Computed values

Task: estimate the transition-state theory on optB88-vdW//r2SCAN+rVV10 (no better than guessing on published processes) result for the initial uptake of tetrakis(dimethylamido)zirconium after the inhibitor acetylacetone (enol) (100 Pa; a layer with a one-molecule gap in each cell wherever it stays) on clean W(110) surface versus an a-SiO2 surface with 4.1 OH groups per nm² (at 10 Pa precursor) (remark: r2SCAN+rVV10 missed its lab check on sticking probabilities; first steps on ideal surfaces, not a film's selectivity; one patch of a glass that a learned potential made; the slab has a lower form; this approach missed its lab check on selectivity; uptake on SiO2 may be too high; uptake on W(110) is rough).
Answer: log10 of the uptake rate ratio of W(110) to SiO2 at 150 °C -4.3, log10 of the uptake rate ratio of W(110) to SiO2 at 250 °C -5.6 and log10 of the uptake rate ratio of W(110) to SiO2 at 350 °C -6.4